RPBE//rev-vdW-DF2 run on the reaction HCHO* → CH2* + O* on Ru(10-15) finished: reaction barrier measured from the adsorbed reactant = 1.02 eV, apparent activation energy relative to the gas-phase reactant = -0.18 eV